FrFeS2 (C2/c)
functional: r2SCAN+rVV10 shifted to the HSE06 gap
refractive index n (λ → ∞): 2.18
electronic contribution to the dielectric constant: 4.75
589 nm refractive index: 2.35
long-wavelength Δn: 0.279
optical anisotropy Δn (589 nm): 0.380
reciprocal dispersive power: 6.9

NaBeCrS3 (Cmcm)
functional: r2SCAN shifted to the HSE06 gap
refractive index n (λ → ∞): 2.48
electronic contribution to the dielectric constant: 6.13
589 nm refractive index: 2.79
long-wavelength Δn: 0.264
optical anisotropy Δn (589 nm): 0.558
energy at which direct absorption first reaches 1 per micrometre: 2.42 eV